formula, symmetry, case, functional, substitution energy [eV]
GaAl₄Sb₅, Cm, "Te_Sb defect (next to 4 Al), substitution level 1/15", r²SCAN, 0.7